First-principles data

## Co2Zr3B2N3 (I4/mmm)
r²SCAN results
formation energy: -1.24 eV/atom